crystal, symmetry, case, theory, remark, result
monoclinic Tl2PbICl3, Cm, -, AM05, -, volume 39 Å3/atom
tetragonal germanium diselenide (GeSe2), I4/mcm, keeping the PbSe2 lattice, DFT-r2SCAN, -, electronic density of states near the Fermi level (within about 0.2 eV) 0.071 states/eV per atom
hexagonal YPd2Al3, P6/mmm, -1.5% (10-10) biaxial strain, r²SCAN+SOC, -, volume 17 Å3/atom
tetragonal AgGaSnO4, I-4, -, DFT-r2SCAN, -, volume 16 Å3/atom
trigonal Sc2BAlN4, P3m1, -, DFT-r2SCAN, -, lowest q = 0 optical phonon frequency ν_opt (minus sign if imaginary) -225.4 cm^-1
tetragonal LaAgIn5, P4/mmm, -, HSEsol, -, incompressibility 61 GPa
tetragonal CaFe2Si2, I4/mmm, uniaxially strained by +2% along [100], DFT-PBEsol, without LO-TO splitting, highest-frequency Γ mode without LO–TO splitting 419 cm^-1
orthorhombic Y2Pt2Sn, Immm, -, MACE-MPA-0 (machine-learned potential), -, incompressibility 104 GPa
trigonal Ta4NbWC3, P3m1, -, MACE-MPA-0 (machine-learned potential), -, formation energy -0.5 eV/atom
orthorhombic MgZr3Pt2AuAl2, Amm2, -, DFT-PBEsol, -, lowest q = 0 optical phonon frequency ν_opt (minus sign if imaginary) 88.71 cm^-1
RhLi2Ga, P4/mmm, -, DFT-r2SCAN, -, computed E_gap 0.0 eV
orthorhombic V4Mn5Os, Cmmm, -, DFT-r2SCAN, doubtful, avg. distance from Os to its 8 NNs 2.628 Å
Cs2HgPo2, C2/m, +1.5% uniaxial strain along [001], PBEsol+SOC, -, computed Eg (direct) 0.896 eV
NaBVO4, I-4, -, DFT-r2SCAN, -, lowest q = 0 optical phonon frequency ν_opt (minus sign if imaginary) 136.3 cm^-1
monoclinic HfTiRuPtSb2, Cc, -, DFT-HSE06, -, computed E_gap 1.6 eV
cubic Be4Se3O, P-43m, uniaxially strained by +2% along [110], DFT (LDA), without LO-TO splitting, highest-frequency Γ mode without LO–TO splitting 656 cm^-1